At the DFT (r2SCAN) level, Nb₂V₅W₄ (space group P1̄) shows a mean Bader basin volume V_Bader of Nb of 16.1 Å^3, a mean Bader basin volume V_Bader of V of 12.2 Å^3 and a mean Bader basin volume V_Bader of W of 18.2 Å^3.